{"formula": "gas-phase dissociative ionization e⁻ + ZnCl2(SMe2) → ZnCl2 + Me2S⁺ + 2 e⁻", "xc": "CCSD(T)//ωB97X-D3(BJ)", "remark": "not checked against measurements", "thermochemical threshold energy at 0 K [eV]": 9.42}
{"formula": "e + Fe(CO)3(PH3) → PH3 + Fe(CO)3+ + 2e (dissociative ionization, gas phase)", "xc": "CCSD(T)//ωB97X-D3(BJ)", "remark": "not checked against measurements; a large triples correction; a ground state's spin is unsure; spin-contaminated", "thermochemical threshold energy at 0 K [eV]": 8.54}
{"formula": "gas-phase dissociative electron attachment e⁻ + SnEtCl3 → SnCl3⁻ + C2H5", "xc": "CCSD(T)//ωB97X-D3(BJ)", "remark": "not checked against measurements", "thermochemical threshold energy at 0 K [eV]": -1.27}
{"formula": "gas-phase ion-pair formation e⁻ + MoO(NMe2) → MoO⁻ + NMe2⁺ (rearranged) + e⁻", "xc": "CCSD(T)//ωB97X-D3(BJ)", "remark": "not checked against measurements; some of this molecule's thresholds have a large triples correction; a ground state's spin is unsure", "thermochemical threshold energy at 0 K [eV]": 8.23}
{"formula": "gas-phase dissociative electron attachment e⁻ + ScEt3 → ScEt2⁻ + C2H5", "xc": "PBE0-D3(BJ)//ωB97X-D3(BJ)", "remark": "not checked against measurements", "thermochemical threshold energy at 0 K [eV]": 2.10}
{"formula": "gas-phase electron-impact dissociative ionization PCl2(NiPr2) + e⁻ → Cl⁺ + PCl(NiPr2) + 2e⁻", "xc": "B2GP-PLYP-D3(BJ)//ωB97X-D3(BJ)", "remark": "not checked against measurements", "thermochemical threshold energy at 0 K [eV]": 16.33}
{"formula": "the gas-phase dissociative electron attachment e⁻ + VH(OEt)3 → V(OEt)3⁻ + H", "xc": "ωB97M-V//ωB97X-D3(BJ)", "remark": "not checked against measurements", "thermochemical threshold energy at 0 K [eV]": 1.26}
{"formula": "the gas-phase dissociative ionization e⁻ + Mg(OEt)2 → Mg(OEt) + OEt⁺ (rearranged) + 2 e⁻", "xc": "CCSD(T)//ωB97X-D3(BJ)", "remark": "not checked against measurements", "thermochemical threshold energy at 0 K [eV]": 10.47}
{"formula": "gas-phase dissociative electron attachment e⁻ + Hf(OMe)4(thf) → Hf(OMe)4⁻ + THF", "case": "thf: tetrahydrofuran", "xc": "r2SCAN-D4//ωB97X-D3(BJ)", "remark": "not checked against measurements", "thermochemical threshold energy at 0 K [eV]": 1.16}
{"formula": "the gas-phase dissociative electron attachment e⁻ + MoCpCl2 → MoCl2 + Cp⁻", "xc": "CCSD(T)//ωB97X-D3(BJ)", "remark": "not checked against measurements", "thermochemical threshold energy at 0 K [eV]": 2.14}
{"formula": "gas-phase dissociative electron attachment e⁻ + NbCl4(NHMe) → NbCl3(NHMe)⁻ + Cl", "xc": "CCSD(T)//ωB97X-D3(BJ)", "remark": "not checked against measurements; some of this molecule's thresholds have a large triples correction", "thermochemical threshold energy at 0 K [eV]": 1.41}
{"formula": "gas-phase dissociative electron ionization of ScCl3(py) with loss of Cl⁺, leaving neutral ScCl2(py) and 2 outgoing electrons", "case": "py: pyridine", "xc": "PBE0-D3(BJ)//ωB97X-D3(BJ)", "remark": "not checked against measurements", "thermochemical threshold energy at 0 K [eV]": 18.18}